DFT results

Within HSE06, a neutral interstitial oxygen atom (O_{i}) in orthorhombic ordered Hf2.5Ti2.5Ge3 (No. 38) (32-atom cell, chemical potentials of the pure elements) (remark: doubtful: it includes the strain energy of another functional's geometry) is found to have an E_form of -5.26 eV.